Simulation summary

* orthorhombic FeCoMn (Pnma): PBEsol bulk modulus 315 GPa